LiCuAl<sub>2</sub>Te<sub>4</sub> (I-4) was studied in strained cells' stresses (r²SCAN+rVV10), where its longitudinal elastic constant supplied to AMSET equals 71 GPa. MgAl<sub>2</sub>GeN<sub>4</sub> (I-42m) was studied in strained cells' stresses (r²SCAN), where its longitudinal elastic constant supplied to AMSET equals 336 GPa.